Calculated properties

ScAl2 (P6/mmm) by r²SCAN => density 3.008 g/cm³, mean distance to the nearest neighbour 2.724 Å, lattice constant a 4.458 Å, lattice constant c 3.172 Å, mean distance from the Al site to its 3 nearest neighbours 2.574 Å [measured: ScAl2 (Fd-3m): density = 3.017 g/cm³ (X-ray density)]
AuInTi (F4̄3m, No. 216), (001) plane strained biaxially by +3%, remaining dimensions unchanged by mBJ => theoretical smallest direct gap 0.593 eV